First-principles data

Compound; Symmetry; Theory; Volume per atom [Å³ per atom]
ordered MgZr₀.₅Ti₀.₅Pt₂Bi₂; I4̄; r2SCAN; 22